Computed values

NbS2Cl2 in bilayer form was studied in r2SCAN+rVV10 (remark: this method failed a lab check: work of separation), where its work of adhesion (W_ad) equals 0.23 J/m^2.